Simulation summary

Crystal	Symmetry	Functional	E_onset (direct absorption, α = 1/μm) [eV]	Calculated offset of the absorption onset above the band gap [eV]	E_onset (direct absorption, α = 10/μm) [eV]	Direct absorption coefficient at 589 nm [per μm]	Ideal solar cell efficiency η (thickness L = 0.5 μm, direct absorption) [%]
SiO2 (silicon dioxide)	No. 63	r²SCAN shifted to the HSE06 gap	9.12	1.88	9.54	0.00	0.0
C15H15F2NO3	No. 2	r²SCAN+rVV10 shifted to the HSE06 gap	3.80	0.05	4.71	0.00	0.2
Bi2 Co1 O6 Ti1	No. 14	r²SCAN+U shifted to the HSE06 gap	3.44	0.28	3.70	0.00	1.6
Fr2 Ge1 S3	No. 12	r²SCAN+rVV10 shifted to the HSE06 gap	3.73	0.24	4.25	0.00	0.5
Cs4 Cu6 S5	No. 157	r²SCAN+rVV10 shifted to the HSE06 gap	3.17	0.22	3.35	0.00	2.7
Cu1 Li1 Mg1 S2	No. 49	r²SCAN shifted to the HSE06 gap	3.65	0.45	4.41	0.00	0.8
ordered Rb0.8Li0.2I	No. 166	r²SCAN shifted to the HSE06 gap with spin–orbit coupling	4.50	0.04	5.47	0.00	0.0
Be1 Ge2 N4 Zn1	No. 82	r²SCAN shifted to the HSE06 gap	3.85	0.03	4.78	0.00	0.2
Rb2CdCr2O8·2H2O	P-1	r²SCAN shifted to the HSE06 gap	4.30	0.17	4.37	0.00	0.0
Zn2As2O7 (zinc pyroarsenate)	No. 15	r²SCAN shifted to the HSE06 gap	4.89	0.69	5.76	0.00	0.0
C16H13ClINO	P-1	r²SCAN+rVV10 shifted to the HSE06 gap	3.75	0.07	3.82	0.00	0.4
Bi1 K3 O9 Ta2	No. 164	r²SCAN shifted to the HSE06 gap	3.85	0.87	4.18	0.00	0.6
Ag2 F6 Sn1	No. 14	r²SCAN shifted to the HSE06 gap	4.32	0.77	7.23	0.00	0.0
CmAlH6	No. 166	r²SCAN shifted to the HSE06 gap	3.31	0.29	3.37	0.00	2.0
C7H14CuN4S2	P21	r²SCAN+rVV10 shifted to the HSE06 gap	3.14	0.01	3.21	0.00	2.8
Cl9 Cs3 W2	No. 194	r²SCAN+U+rVV10 shifted to the HSE06 gap	3.26	0.08	3.47	0.00	2.4
orthorhombic basic lanthanum carbonate	No. 19	r²SCAN shifted to the HSE06 gap	7.48	0.16	7.61	0.00	0.0
Ba2CaCoV2F14	C2/c	r²SCAN+U shifted to the HSE06 gap	5.23	1.57	7.73	0.00	0.0
As1 Cl2 F6 K3	No. 12	r²SCAN shifted to the HSE06 gap	5.27	0.26	8.35	0.00	0.0
TlScGeI6	P312	r²SCAN+rVV10 shifted to the HSE06 gap	3.01	0.16	3.04	0.00	4.3
O7 P2 V1 Zn1	No. 14	r²SCAN+U shifted to the HSE06 gap	4.65	1.28	7.66	0.00	0.1
C1 Ga3 N3 Si1	No. 6	r²SCAN shifted to the HSE06 gap	4.00	0.16	5.11	0.00	0.1
O12 Th1 V4	No. 142	r²SCAN shifted to the HSE06 gap	4.26	0.01	4.46	0.00	0.0
Cs3 Na1 Np2 O9	No. 164	r²SCAN shifted to the HSE06 gap	2.98	0.20	3.72	0.00	3.9
PbMnCl4	I41/amd	r²SCAN+U+rVV10 shifted to the HSE06 gap	4.73	0.33	4.93	0.00	0.0
F8 K2 Na1 Pb1	No. 10	r²SCAN shifted to the HSE06 gap	4.17	0.10	5.46	0.00	0.0
Br1 Fe1 O7 Te3	No. 14	r²SCAN+U shifted to the HSE06 gap	3.00	0.18	3.75	0.00	4.8
C6H16In2N2Se5	No. 15	r²SCAN+rVV10 shifted to the HSE06 gap	2.92	0.12	4.11	0.00	4.7
Gd3BiO7	P-1	r²SCAN shifted to the HSE06 gap	3.12	0.25	3.59	0.00	3.5
AlH5C6OCl2	No. 2	r²SCAN+rVV10 shifted to the HSE06 gap	5.36	0.65	5.54	0.00	0.0
C6H9NO3	Pca21	r²SCAN+rVV10 shifted to the HSE06 gap	6.23	0.03	6.46	0.00	0.0
Br6 Cd1 K1 Y1	No. 163	r²SCAN+rVV10 shifted to the HSE06 gap	4.75	0.04	5.08	0.00	0.0